DFT results

Tl2FeCrF6 [I4/mmm] was studied in r²SCAN+U, where its n-type DOS effective mass equals 0.49 m₀, its effective density of states for electrons at room temperature equals 8.5e+18 cm⁻³, its spacing of the two lowest conduction bands in the spin channel of the CBM equals 0.49 eV, its valence-band hole effective mass equals 6.7 m₀, its m*_DOS,h equals 14 m₀ and its VB effective density of states at room temperature equals 1.3e+21 cm⁻³.
Within r2SCAN, K2PtCl4F2 [I4/mmm] is found to have an energy separation between the two highest valence bands of 0.00 eV.
Rb3LiPu2Se6 [C2/m] was studied in r²SCAN+rVV10, where its formation energy per atom equals -1.6 eV atom⁻¹.
RhPCl2 [P3m1] was studied in r2SCAN, where its r2SCAN gap without SOC equals 2.05 eV.
GaPoCl [Pnnm] was studied in r²SCAN+rVV10, where its electric field gradient Vzz at Cl equals 15.7 ×10²¹ V/m², its electric field gradient asymmetry η at the chlorine nucleus equals 0.01, its Cl NQCC (absolute value) equals 31.0 MHz and its highest ν_NQR(Cl) equals 15.5 MHz.
low-temperature phase MnBi was studied in r2SCAN, where its Mn 3d projected DOS at the Fermi level (states/eV per Mn atom) equals 0.29, its Bi 6s projected DOS at the Fermi level (states/eV per Bi atom) equals 0.013 and its Bi 6p projected DOS at the Fermi level (states/eV per Bi atom) equals 0.34.
Hf2O [Pnnm] was studied in r2SCAN, where its first-neighbor distance r(Hf–O) equals 2.26 Å.
Within r2SCAN, YNiRu2C [P4/mmm] is found to have a CIELAB lightness of 76, a colour parameter a* of 0.00, a CIE 1976 b* coordinate of 3 and a CIE 1976 a,b chroma of 3.
Within r2SCAN, LaEu2PdPt2Pb3 [Amm2] is found to have a 5d orbital population per La atom (occupied states) of 2.1, a centroid of the occupied La 5d PDOS (EF = 0) of -2.62 eV, a 4f orbital population per La atom (occupied states) of 0.2, a centroid of the occupied La 4f PDOS (EF = 0) of -1.99 eV, a 5d orbital population per Eu atom (occupied states) of 1.7 and a centroid of the occupied Eu 5d PDOS (EF = 0) of -2.96 eV.
Measurements on V (Im-3m) find a plasma energy of 5.2 eV. Within r2SCAN, V [P63/mmc] is found to have a free-carrier plasma energy without interband screening of 2.45 eV, a minimum unscreened ħω_p over polarizations of 2.11 eV, a ħω of the lowest plasmon of 11.22 eV, a Q_LSP (−ε′/ε″) at 633 nm of 0.20, a solar-weighted absorptance of an optically thick sample of 36 % and a visible light transmittance of a 10 nm film of 14 %.
K2LaSmS4 [P2/m] was studied in r²SCAN+rVV10, where its average electron effective mass equals 0.66 m₀.
C8H20Cu4N2O18P4 [P-1] was studied in r²SCAN+rVV10, where its hole mass 11° off [011] equals 30 m₀ and its effective mass of holes at 6° to the bc-plane normal equals 49 m₀.